First-principles data

Task: estimate the DFT (r2SCAN) result for ThTi2N4 in Pnma, #62.
Answer: net moment 0.00 μB per atom

Q: What does optB86b-vdW give for KAuSe2 in P4/mbm?
A: The density is 6.03 g/cm³ and the energy above competing phases is -38 meV/atom.

Q: What does HSEsol give for CsLuI4 in I4_1/a, #88?
A: The volume is 50.7 Å³ per atom.

Q: What does r2SCAN fit to orders, Monte Carlo give for RbCr5Se8 in C2/m, #12?
A: The Curie temperature by the fit to orders is 155 K.

Task: estimate the DFT (r2SCAN) result for KLuSe2 in R-3m.
Answer: volume 27.9 Å³ per atom

Experimentally, V2O5 (Pmmn) has a formation enthalpy of -373 kcal/mol (298 K).
Q: What does DFT (r2SCAN) give for vanadia in P4/nmm, #129?
A: The energy of formation is -2.48 eV per atom.

Task: estimate the DFT (r2SCAN) result for EuScReH6 in F-43m, #216.
Answer: net moment 0.78 μB per atom

Q: What does DFT (r2SCAN) give for CuFe2CrS5 in P2_1/m, #11?
A: The largest atomic moment is 3.33 μB, the magnetisation is 0.00 T and the lead of parallel spins over the best other order is -242 meV per magnetic atom.

Q: What does DFT (r2SCAN) give for Ta3Re2GeSi2 in Cmcm, #63?
A: The shear modulus is 74 GPa and the Young's modulus is 202 GPa.

Q: What does r2SCAN+U give for CaLa2VO6 in P2_1/c, #14?
A: The net moment is 0.10 μB per atom.

Q: What does r2SCAN+rVV10 give for AgSbCl6 in R-3?
A: The density is 3.70 g/cm³, the energy above competing phases is 16 meV/atom and the cohesive energy is 2.60 eV/atom.

Q: What does DFT (r2SCAN) give for BaAu in Fm-3m, #225?
A: The energy of formation is -0.76 eV per atom.

Q: What does DFT (PBE) give for ArC6 in Im-3m, #229?
A: The bulk modulus is 298 GPa.

Q: What does r2SCAN+U give for Tl4Cr8O25 in Cm, #8?
A: The density is 4.63 g/cm³ and the energy above competing phases is 36 meV/atom.

Experiment gives PbBiO2Cl (Cmcm) a density of 8.16 g/cm³ (perite).
Task: estimate the r2SCAN+rVV10 result for PbBiO2Cl in Cmcm.
Answer: density 8.34 g/cm³, energy above competing phases -73 meV/atom and cohesive energy 4.03 eV/atom

Q: What does DFT (r2SCAN) give for LiCrS in F-43m, #216?
A: The net moment is 0.00 μB per atom.

Experimentally, Ca3V2O8 (II, trigonal, R3c) has a density of 3.172 g/cm³.
Q: What does DFT (r2SCAN) give for Ca3V2O8 in R-3m?
A: The density is 3.51 g/cm³, the energy above competing phases is 2 meV/atom and the cohesive energy is 6.02 eV/atom.

Task: estimate the hybrid DFT (HSE06) result for KAgTe in P4/nmm, #129.
Answer: calculated least direct gap 1.67 eV

Q: What does DFT (PBE) give for Ce3Ga in Pm-3m, #221?
A: The largest atomic moment is 0.76 μB, the magnetisation is 0.31 T, the size of the spin polarisation at Fermi level is 36 % and the lead of parallel spins over the best other order is 11 meV per magnetic atom.

Q: What does DFT (r2SCAN) give for CaMoN2 in P63/mmc?
A: The net moment is 0.00 μB per atom.

Task: estimate the HSEsol result for HfIBr2 in Amm2, #38.
Answer: volume 35.9 Å³ per atom

Q: What does DFT (r2SCAN) give for LaFeNi8Ga4 in I4/mcm, #140?
A: The density is 8.37 g/cm³, the energy above competing phases is -8 meV/atom, the cohesive energy is 4.47 eV/atom and the states at Fermi level is 0.63 per eV per atom.

Task: estimate the r2SCAN+U result for Bi2NiTiO6 in Pc, #7.
Answer: energy of formation -1.92 eV per atom

Task: estimate the hybrid DFT (HSE06) result for AuInI4 in I-4, #82.
Answer: energy of formation -0.45 eV per atom